First-principles data

Formula & Symmetry & System & Theory & Remark & Result \\
\hline
atomic N adsorbed on hydroxylated MgO(111), with 13.1 bridging OH per nm² & - & coverage 1.09 per nm² & r2SCAN+rVV10 & at best metastable, as a reacted form is lower in r2SCAN+rVV10 & shortest hydrogen bond donated by surface O-H groups, H···N distance 2.38 angstrom \\
β-trisilicon tetranitride & - & complex formed by aluminum incorporated on the silicon sublattice and carbon incorporated on the silicon sublattice, net spin 1 μB at charge 0 and 0 μB at charge -1, in a metastable form at charge -1 & HSE06 & such energies were too low in their lab check & vertical optical emission energy, conduction band to defect, charge 0 before capture 3.13 eV; E$_{abs}$ for electron photoemission to the conduction band from q = -1 (vertical) 4.96 eV; vertical PL energy, valence band hole captured by the defect at q = -1 0.81 eV; vertical photoionisation energy for hole release from charge state 0 2.64 eV \\
SiF$_2$(OAc)⁻ + F dissociation channel of electron attachment to an isolated SiF$_3$(OAc) molecule & - & - & CCSD(T)//ωB97X-D3(BJ) & not checked against measurements & thermodynamic threshold energy at 0 K 4.58 eV \\
a-SiO$_2$ surface with 4.1 Si-CH$_3$ moieties per nm² & - & recoil ejection of Si(CH3)2 from the surface, kick along the outward normal to the group Si(CH3)2 as a whole, which has 2 Si-O bonds to the surface and whose Si lies 2.64 Å below the highest atom, 1.45 nm² cell at 0 K, one trajectory after a recoil of 15.83 eV, the departing fragment being the kicked atoms with any ligands that hung on them, less any that have broken away & r2SCAN molecular dynamics & a learned potential made the glass & magnetic moment within the departing fragment's atomic spheres at 7.45 fs 0.00 μB; magnetic moment within the departing fragment's atomic spheres at 15.94 fs 0.00 μB; magnetic moment within the departing fragment's atomic spheres at 24.02 fs 0.00 μB; magnetic moment within the departing fragment's atomic spheres at 35.1 fs 0.00 μB; magnetic moment within the departing fragment's atomic spheres at 46.32 fs 0.00 μB; magnetic moment within the departing fragment's atomic spheres at 57.96 fs 0.00 μB \\
(2×2)-O_fcc/Pt(111) at θ_O = 0.25 & - & surface Pt atom (bonded to 9 Pt, and to C of the adsorbate; 1.0 Å below the adsorbate-free surface's top heavy atom; one of 2 alike) beside the adsorbed product of the step Ru(dmbd)(CO)3 → C9H9O3Ru* + H* (Ru(dmbd)(CO)3 dissociates at a C-H bond of one of the diene's methyls; dmbd = 2,3-dimethylbutadiene), coverage 0.94 per nm² & r2SCAN+rVV10 & the program warned about the relaxation's electronic state; the product may have lower forms & min. Pt-Pt bond distance 2.78 angstrom; maximum Pt–Pt bond length 2.96 angstrom; interatomic distance of the Pt-C bond (substrate to adsorbate) 2.02 angstrom \\
reaction ScI* → Sc* + I* on Sc/Si-terminated ScSi(010) (axes c < a < b) & - & - & optB88-vdW//rev-vdW-DF2 & this method puts whole depositions too far uphill & reaction energy relative to isolated adsorbed species, without coadsorbate interactions 0.36 eV \\
O vacancy decorated with 2 H atoms near the amorphous La$_2$O$_3$/amorphous HfO$_2$ interface & - & 0.5 Å into the amorphous HfO2 from interface 1 & r2SCAN & one site in one model; a lower structure may be missing; includes a wider rearrangement of the stack; not checked against measurements & E$_b$ (positive = bound) vs. 2 isolated interstitial H atoms 3.5 Å into a-HfO$_2$, E$_F$ at midgap of a-La$_2$O$_3$ 1.60 eV \\
non-polar orthorhombic (Pbcn) HfO2 with Ti on 6.25% of the cation sites & - & clamped to the polar phase's (001) plane at +1% biaxial strain, in its own lowest orientation, one quasi-random Hf30Ti2O64 cell & r2SCAN+rVV10 & - & CN_eff(Ti) 5.7; mean bond distance of Ti to its bonded neighbours 1.992 angstrom; CN_eff(Hf) 5.9; mean bond distance of Hf to its bonded neighbours 2.099 angstrom; CN_eff(O) 2.9; mean bond distance of O to its bonded neighbours 2.091 angstrom \\
coherent rutile TiO$_2$/SnO$_2$ multilayer with periodic (101) stacking & - & 1 and 3 cation planes in turn, stress-free, space group Pc, the ideal rutile cell's axes, single domain at 0 K and fixed strain & LDA & the same calculation in r2SCAN+rVV10 missed its lab check; undoped rutile TiO2 comes out much too soft & orientationally averaged static dielectric constant 25.7; static dielectric constant perpendicular to the layers 14.8; total (electronic + ionic) dielectric constant along a 25.1; static dielectric constant along b 34.3; static dielectric constant along c 17.6 \\
chlorine incorporated in place of oxygen in an amorphous oxide of In, Ga and Zn in the atomic ratio 4:2:3 & - & mean over sites & HISS & a learned potential made the glass; not checked against measurements; a lower hop is often missed; one hop doesn't show how mobile it is & minimum hopping barrier E$_b$ of Cl in charge state +1 1.59 eV \\
monoclinic hafnium(IV) oxide & P2$_1$/c, No. 14 & complex formed by niobium incorporated on the hafnium sublattice and tin incorporated on the hafnium sublattice, charge 0, spin 1/2, about C1 symmetry, nucleus: Hf with 7 O at 2.05 to 2.25 Å, 3.4 Å from the atom with the most spin & DD-PBE0 on HSE06 geometries & hardly checked against measurements for such a metal; the isotropic part lacks core polarization & Hf-177 isotropic HFCC 8.19 MHz; dipolar ¹⁷⁷Hf hyperfine coupling constant T (A∥ = a$_{iso}$ + 2T) 0.56 MHz \\
cubic ordered AlSb$_{0.125}$As$_{0.875}$ & F-43m, No. 216 & bromine incorporated on the antimony sublattice, an ordered alloy & r2SCAN with HSE06 band edges & - & zero-phonon line for hole capture in charge state 0 1.29 eV; lattice reorganization energy λ (h⁺ capture, initial q = 0) 0.21 eV; mean phonon energy E$_{ph}$ for capture of a hole by the 0 charge state 40 meV; classical activation barrier to radiationless hole capture at a centre of charge 0 1.38 eV; photoluminescence linewidth at 300 K for recombination of a valence-band hole with the defect in charge state 0 0.27 eV \\
GaN(10-10) with 6.1 × 10¹⁴ OH cm⁻² replaced by Cl, starting from one OH per top Ga and one H per top N & - & 0.99 nm² cell & r2SCAN+rVV10 & - & avg. Bader partial charge, added Cl on 1 Ga -0.61 e; mean Cl-Ga bond length for added chlorine bonded to 1 Ga 2.154 angstrom \\
SH/H-terminated Ge(100)-(2×1) (one of each per dimer, all SH on the same side of the dimer row) & - & band of the symmetric C-H stretch of CH3 bonded to Si (3 modes per cell) at the reacting site after the step S-H* + SiMe3(NMe2) → S-SiMe3* + HNMe2, 1.3 nm² cell & rev-vdW-DF2 & the product may have lower forms & harmonic vibrational frequency (intensity-weighted average) 2932 cm-1 \\
reaction between surface-bound Ta(CH$_3$O)$_4$(NH) and one hydrogen adatom to give Ta(CH$_3$O)$_3$(NH) and CH$_3$OH, both adsorbed, on the N-terminated (10-11) face of epsilon-phase TaN & - & - & harmonic transition-state theory on r2SCAN+rVV10//rev-vdW-DF2 & the same calculation in rev-vdW-DF2 missed its lab check on barriers; only an estimate, as no saddle converged & log10 of the forward rate constant in site⁻¹ s⁻¹ at 200 °C and unit coverages 1.1; log10 of the forward rate constant in site⁻¹ s⁻¹ at 300 °C and unit coverages 3.7; log10 of the forward rate constant in site⁻¹ s⁻¹ at 400 °C and unit coverages 5.5; log10 of the reverse rate coefficient in s⁻¹ per surface site at 300 °C, for unit coverages of the reacting species 9.2 \\
reaction Ni(iPr-dad)2(g) + AlH3(N(CH3)3)(g) → NiAl(s) + 2 iPr-dad(g) + N(CH3)3(g) + 3/2 H2(g) & - & iPr-dad: 1,4-diisopropyl-1,4-diazabutadiene & RPBE//rev-vdW-DF2 & this method missed its lab check, putting depositions too far uphill & electronic energy of reaction -1.78 eV; Gibbs reaction energy at 200 °C, all gases at 1 bar each -3.83 eV; Gibbs reaction energy at 300 °C, all gases at 1 bar each -4.22 eV; Gibbs reaction energy at 400 °C, all gases at 1 bar each -4.62 eV \\
an N vacancy with added H and F near the interface of Al2O3 on GaN(0001) & - & 1.5 Å into the GaN from interface 1, the Ga face, (0001), of GaN against Al2O3 & r2SCAN & one site in one model; the same calculation in HSE06 missed its lab check & (+1/-1) charge transition level above the VBM of GaN 2.19 eV \\
corundum (aluminum(III) oxide) & - & interstitial iridium atom, charge +1, atom: O with 4 Al at 1.85 to 2.40 Å and 1 Ir at 2.01 Å, 2.0 Å from the defect & r2SCAN ΔSCF & such values missed their lab check & O 1s binding energy shift with respect to the pristine bulk 0.61 eV; O 1s initial-state CLS vs. defect-free bulk 1.10 eV; screening contribution to the O 1s binding-energy shift with respect to the pristine crystal -0.49 eV \\
amorphous gallium zinc oxide with an atomic Ga:Zn ratio of 5:1 & - & O atom (bonded to 3 Ga at 1.85 to 1.97 Å), defect-free, quenched sample 4 & LAK on r2SCAN geometries & such values missed their lab check; a learned potential made the glass & C_Q (e²qQ/h) of ¹⁷O 3.20 MHz \\
In-Ga-Zn oxide (amorphous, 3:2:1 metal atomic ratio) & - & In atom (bonded to 6 O; 3.80 Å from the defect) at interstitial H (charge +1; as a hydroxyl; nearest metals Zn at 2.3 Å, Ga at 2.4 Å, In at 2.6 Å, Ga at 3.0 Å and In at 3.0 Å) & r2SCAN & not checked against measurements; a learned potential made the glass; without the cell's charged background, about 0.2 eV higher per unit of positive charge; with the core hole its sign may differ & initial-state In 1s core-level shift (CLS) from the mean In binding energy in the defect-free film -0.15 eV; ΔE$_B$(In 1s, initial state) with respect to the same site in the defect-free cell 0.15 eV \\
amorphous indium zinc oxide with an atomic In:Zn ratio of 2:1 & - & Zn atom (bonded to 4 O at 1.94 to 1.98 Å), defect-free, quenched sample 3 & LAK on r2SCAN geometries & such values missed their lab check; a learned potential made the glass & ⁶⁷Zn quadrupolar coupling constant C_Q 18.5 MHz \\
amorphous indium zinc oxide with an atomic In:Zn ratio of 1:1 & - & O atom (bonded to 1 In and 3 Zn; 3.49 Å from the defect) at an O vacancy holding one H (charge -1; as H on metal; the missing O was bonded to 1 In and 2 Zn; nearest metals Zn at 1.7 Å, In at 1.9 Å, Zn at 2.0 Å, Zn at 3.1 Å and Zn at 3.4 Å) & LAK on r2SCAN geometries & such values missed their lab check; a learned potential made the glass; it may ionize in a larger cell; metals trap two of the electrons, and in HSE06 such forms are almost never as stable as charge +1 & C_Q (e²qQ/h) of ¹⁷O 3.12 MHz \\
cleavage of the Si–O bond by H$_3$PO$_4$ in water for the Si(OH)$_2$F-OSiH$_3$ cluster model of SiO$_2$ & - & 1 further explicit water, etchant at 1 mol/L, associative path & LC-ωPBE-D3(BJ)/SMD//B3LYP-D4 & this method missed its lab check; the change with temperature is unreliable & log10 of the Eyring rate constant per bond (s⁻¹) at 80 °C and 1 M etchant 3.2; log10 of the Eyring rate constant per bond (s⁻¹) at 160 °C and 1 M etchant 3.1 \\
reactant complex of the gas-phase ligand exchange Sn(N(CH3)2)4 + Al(CH3)3 → Sn(N(CH3)2)3(CH3) + Al(N(CH3)2)(CH3)2 & - & singlet & ωB97X-D3(BJ) & - & Sn–N separation for the bond that undergoes scission in the reaction 2.10 angstrom; Mayer bond order of the reaction's scissile Sn–N bond 0.67; Al–C separation for the bond that undergoes scission in the reaction 1.99 angstrom; Mayer bond order of the reaction's scissile Al–C bond 1.02; Sn–C distance (bond formed in the reaction) 3.42 angstrom; bond order (Mayer) of the Sn–C bond formed on going from reactants to products 0.08 \\